Calculated properties

BaAg2 (P6/mmm), (11-20) surface, 9.6 Å film
functional: r²SCAN+SOC
WF: 2.9 eV

YCuO3 (Pnma, No. 62), Hf_Y center, substitution level 1/8
functional: HSE06
calculated largest gap near EF: 0.833 eV
calculated energy of the lowest unoccupied state relative to the highest occupied state: 0.415 eV
net spin magnetisation per cell: 1 Bohr magnetons
maximum spin magnetic moment on a single atom: 0.408 Bohr magnetons

GeSi7C7Sn (Cm, No. 8), Sn_Si^0 center (site 2 of 7), relative to the pure elements, supercell of 48 atoms
functional: MS2
remark: doubtful: it includes the strain energy of another functional's geometry
energy of formation: 2.6 eV

Cu3Nb2O8 (P-1), Co substituting for Nb, 1 in 4
functional: PBEsol
remark: not the ground state
D(E) averaged from about 0.4 eV below to about 0.4 eV above EF: 0.421 states/eV per atom
spin polarisation near the Fermi level: -15.54 %
net spin magnetisation per cell: 2.1 Bohr magnetons
maximum spin magnetic moment on a single atom: 0.730 Bohr magnetons

FeNiSe4 (P21/c), (001) surface, 11.5 Å film
functional: BEEF-vdW
magnetization M: 0.0 μB per atom

SnGe2Se2Te (Cmc2_1, No. 36), (110) surface plane, film thickness 17.1 Å
functional: LDA
valence band maximum below the vacuum level: 4.7 eV

Ta3In (Pm-3n, No. 223), Cd_In center, substitution level 1/8
functional: rev-vdW-DF2
D(E) averaged from about 0.4 eV below to about 0.4 eV above EF: 1.232 states/eV per atom

LiH2N (C2/c, No. 15), 2D sheet, 3-layer-thick film
functional: LDA
effective mass of electrons: 0.55 m_0